Computed values

Co3Pd4 (space group C2/m) by EAM (force field) -> K0 194 GPa